Crystal	Space group	Functional	Width of the hyperbolic region [eV]	Average interband ε₂ between 800 and 2500 nm
Y2Fe3Ru	P6_3/mmc, #194	r2SCAN meta-GGA	0.00	46
SrLaZn4	Pmmm, #47	r2SCAN meta-GGA	0.00	40
CuGa2Se4	I-42m	r2SCAN meta-GGA	0.37	2.9
AgIn	P-6m2, #187	r2SCAN meta-GGA	0.00	58